Calculated properties

When Al₂InGa₃As₂N₄ (P1) is calculated with GGA-PBE (remark: doubtful: it includes the strain energy of another functional's geometry), the E_mix (ref. Al₂InGa₃As₆ and Al₂InGa₃N₆, both P31m) is 162.2 meV per atom.